Calculated properties

## Ti5Sn3 on BeTe(001)
r2SCAN results
interface energy: 0.51 J/m²

## Mg/diamond(111) stack
r2SCAN results
interface energy: 2.80 J/m²

## Ag3Sb/ZnO(0001) stack
r2SCAN results
interface energy: 1.08 J/m²

## RhO2 on Ge(001)
r2SCAN results
interface energy: -1.80 J/m²

## MoSi2/Si(001) stack, with Li segregation
r2SCAN results
interface energy: 1.54 J/m²

## TaSi2 on Si(110), with segregated Pd
r2SCAN results
interface energy: 1.21 J/m²

## PtSn/InGaAs2(001) stack
r2SCAN results
interface energy: 0.90 J/m²

## HfGa2/Ga2AsP(110) stack
r2SCAN results
interface energy: 1.03 J/m²